DFT results

When an F atom (bonded to Mo, and to Hf of the surface) of intact adsorbed MoF6 on hydroxylated m-HfO₂(001) at a bridging OH coverage of 7.6 nm⁻² (surface coverage 0.95 nm⁻²) is calculated with r2SCAN ΔSCF on r2SCAN+rVV10 geometries (remark: its lab check passed, but had no case like this; at best metastable, as a reacted form is lower), the F 1s binding energy (referenced to the vacuum level of the adsorbate-free surface, calibrated to one measured line) is 690.04 eV. When Ga on Si's site at the C core of the Frank partial of vacancy type in SiC (space group P63mc) (4H polytype, Burgers vector 1/4[0001], line along ⟨11-20⟩, fault plane (0001), lowest core structure found, one defect per 12.3 Å of line) is calculated with HSE06 on r2SCAN geometries (remark: the same calculation in r2SCAN missed its lab check in Si; the clean core has a lower form, which was corrected for), the segregation energy to the dislocation with EF at VBM + 0.74 eV, sign chosen so that positive means attraction is 2.39 eV and the segregation energy to the dislocation with EF at VBM + 2.27 eV, sign chosen so that positive means attraction is 0.87 eV.